Calculated properties

O interstitial near the polar-face interfaces of SiO₂ on 4H-SiC, model 3, depth 2.8 Å in the amorphous SiO₂ from interface 1 with the Si-face (0001) 4H-SiC, bonds to 2 Si when charged 0, to 2 Si when charged -2 | HSE06 (remark: one site in one model) | net spin moment (charge state -1) 1 μB | length of the O atom's shortest bond, to Si (charge state -1) 1.584 Å | intrinsic atomic orbital (IAO) charge of the O atom (charge state -1) -0.90 e | largest Hirshfeld spin of one atom, on O (charge state -1) 0.87 μB
otherwise clean InP(110), reaction AsH2C(CH3)3(g) + CH3* → AsHC(CH3)3* + CH4(g) (exchange with a surface group; the molecule's H atom bonds to the surface group's C atom, and the rest of the molecule stays on the surface) at a surface In atom, a neighbouring P bears H, 1.47 nm² cell | RPBE//r²SCAN+rVV10 (remark: not checked against measurements) | activation barrier (from the adsorbed state) 1.07 eV | transition-state energy (relative to the separated reactants) 0.97 eV | reverse barrier (from the adsorbed products) 1.52 eV
α-cristobalite SiO₂(101) slab terminated by 4.9 single Si–OH groups per nm² of surface, etch step (*O)SiF3 + FNO(g) → *ONO + SiF4(g) (FNO breaking the last Si-O back bond; once the site has reacted with 2 HF), 1.63 nm² surface cell | HSE06-D3(BJ)//r²SCAN+rVV10 (remark: not checked against measurements) | adsorption energy before reaction (negative if bound) -0.43 eV | reaction energy (from the separated reactants to the separated products) 0.04 eV | reaction energy (from the separated reactants to the adsorbed products, before desorption) -0.18 eV | desorption energy of the gaseous product 0.22 eV
iridium (space group Fm3̄m), freestanding [111]-oriented nanowire, 1.52 nm in diameter,, periodic cell of 85 atoms, current parallel to the wire, at 300 K | r2SCAN (remark: not checked against measurements) | ballistic conductance (Fermi level shifted by -0.2 eV) 13.7 G₀ | ballistic conductance (Fermi level shifted by -0.1 eV) 12.8 G₀ | ballistic conductance (Fermi level shifted by +0.1 eV) 12.8 G₀ | ballistic conductance (Fermi level shifted by +0.2 eV) 14.6 G₀
zinc-blende GaP (space group F-43m), N on P's site next to a vacancy of Ga, in its lowest form at each charge | HSE06 (remark: not checked against measurements) | lowest principal value of the elastic dipole (positive if it expands the crystal) (charge -1, Fermi level at the valence band top) -17.0 eV | middle principal value of the elastic dipole (positive if it expands the crystal) (charge -1, Fermi level at the valence band top) -17.0 eV | highest principal value of the elastic dipole (positive if it expands the crystal) (charge -1, Fermi level at the valence band top) -2.6 eV
thermal ALD of NiSi on Ni/Si-terminated NiSi(010) (axes b < a < c) from Ni(dmap)2, then SiH₃CH₃, doses: 10 Pa for 2 s then 100 Pa for 10 s, with 5 s purges, dmap: 1-dimethylamino-2-propoxide | a mean-field microkinetic model on r²SCAN+rVV10//rev-vdW-DF2 (worse than guessing on published processes) (remark: this model missed its lab check; growth from the precursor alone may be false; the precursor already loosens a ligand as it lands; the model has no sink for the precursor's carbon, so any that stays limits growth; saturation is unsure, as dense layers rebuild the surface; unlimited, CVD-like growth from an endless supply of gas, off the film's composition, with solid C favoured; the amount may depend on the film's assumed reach) | net Ni growth per cycle (300 °C) 57 atoms/nm² | net Si growth per cycle (300 °C) 120 atoms/nm² | net Ni growth per cycle (400 °C) 76 atoms/nm² | net Si growth per cycle (400 °C) 150 atoms/nm²
Si₄₀C₄₄H₆₀ model of a-SiC:H at 42 at% H, reaction Si-H + HBr → Si-Br + H2 of one molecule with one Si-H bond, for a single site chosen for its low-energy product, bond length 1.49 Å, the Si under attack bound to 1 H and 3 C and the departing H to 1 Si | r²SCAN+rVV10 (remark: the glass is a bond-switching model) | zero-point correction to the energy of the molecule beside the bond before it reacts (relative to the free gas and the empty glass) 0.04 eV | zero-point correction to the transition-state energy (relative to the free gas and the empty glass) 0.01 eV | zero-point correction to the reaction energy (from the free gas and the empty glass, with the by-product removed to the gas) -0.09 eV
one Ge atom replacing an Ti atom in the topmost plane of the C54-TiSi₂(131) surface terminated by both Si and Ti, shortest axis a, longest axis c | rev-vdW-DF2 (remark: this method missed its lab check on pure metals) | substitution energy (Ge taken from solid Ge, Ti returned to solid Ti) 1.14 eV | segregation energy (from the like site 4.6 Å deep, negative if this site is favored) -2.79 eV